Ta$_{4}$CN (space group C2/m, monoclinic) was studied in SevenNet-0 (machine-learned potential), where its bulk modulus equals 252 GPa.
Within r²SCAN+rVV10, Ca$_{2}$La$_{2}$CuAgP$_{4}$ (space group Cm, monoclinic) (remark: doubtful) is found to have a mean electron effective mass of 0.59 electron masses.
As measured, unstrained Mg3V2O8 (Cmce) has an optical gap of 3.85 eV (fundamental absorption boundary, optical absorption). Within DSH, Mg$_{3}$V$_{2}$O$_{8}$ (space group Cmce, orthorhombic) ((100) plane strained biaxially by +1%) is found to have a theoretical band gap of 6.78 eV.
Experimentally, BiVO4 (C2/c) has a static permittivity of 68 (ceramic, microwave frequency). Within r²SCAN, tetragonal scheelite BiVO$_{4}$ (space group I4$_{1}$/a, tetragonal) is found to have a static dielectric constant of 74.5.
BaCa$_{2}$P$_{2}$ (space group P$\bar{3}$m1, trigonal) was studied in PET-OMAD-S (machine-learned potential), where its formation energy equals -1.13 eV per atom.
Within GGA-PBEsol, Rb$_{2}$HfFBr$_{5}$ (space group I4mm, tetragonal) is found to have a volume of 32.2 Å³ per atom.
Within rVV10, Sr$_{2}$TeI$_{2}$ (space group P$\bar{3}$m1, trigonal) is found to have a volume of 42.1 Å³ per atom.
Fr$_{2}$LuAgBr$_{6}$ (space group Fm$\bar{3}$m, cubic) (+0.75% uniaxial deformation along [110]) was studied in r²SCAN+D3(BJ)-ATM (remark: without LO-TO splitting), where its highest zone-center phonon frequency equals 187 cm⁻¹.